At the AM05 level, Cu6TiIn [Pmm2] ((1,1) superlattice) (remark: doubtful: it includes the strain energy of another functional's geometry) shows a formation energy of -0.01 eV per atom.

At the HSE06 level, Cu2AlInBr8 [C2] ((1,1) superlattice) shows a computed band gap of 3.14 eV.

At the PBEsol level, Ce2IrPtSi2 [Imm2] ((1,1) superlattice) shows a density of states within about 0.4 eV of the Fermi level of 2.432 states/eV per atom.

According to HSE06, NbVCr4 [F-43m] ((1,1) superlattice) (remark: doubtful: it includes the strain energy of another functional's geometry) has a formation energy of 0.77 eV per atom.

According to GAM, Pd5Pt5Ru2 [Pmmm] (1 + 1 superlattice) has a density of states within about 0.4 eV of the Fermi level of 1.661 states/eV per atom.

According to TM, AlB2-type MgB2 [P6/mmm] has a density of states within about 0.4 eV of the Fermi level of 0.225 states/eV per atom.

At the PBEsol level, Sr3Ca3Zn2 [Pmmm] (1 + 1 superlattice) shows a formation energy of -0.08 eV per atom.

At the BLYP level, LiAu2 [Fd-3m] shows a density of states within about 0.4 eV of the Fermi level of 0.284 states/eV per atom.

At the r2SCAN level, ZrV2C [Cmcm] shows a volume of 12.9 Å³ per atom.

According to SevenNet-0 (machine-learned potential), K2ZnCdF6 [P4/mmm] (2 + 2 superlattice) has a volume of 16.1 Å³ per atom.

According to HSE06, Ga2PSb [C2/m] (remark: doubtful: it includes the strain energy of another functional's geometry) has a formation energy of 0.01 eV per atom.

At the MS-PBEl level, Nb2MoRu4Ag [P4/mmm] shows a computed band gap of 0.00 eV.

At the r2SCAN+rVV10 level, a free-standing 2D crystal of SnAt2 (parallel-stacked bilayer, At on top of At) shows a computed smallest direct gap of 1.907 eV.

At the PBEsol level, MnPd4Cu3 [P4/mmm] shows a volume of 13.3 Å³ per atom.

According to HSE06, Y2MoO2 [I4/mmm] has a computed band gap of 0.00 eV.

At the BEEF-vdW level, HfTiO [P2/c] ((2,2) superlattice) shows a volume of 14.1 Å³ per atom.